Calculated properties

compound & space group & method & theoretical band gap [eV] \\
\hline
Mg$_{2}$C & Fm$\bar{3}$m & M06-HF & 5.3 \\
rock-salt ScSb & - & PBEsol & 0.0 \\
MoVS$_{4}$ & R3m & rev-vdW-DF2 & 0.0 \\
CaAg2C2O6 & P-3 & DSH & 5.8 \\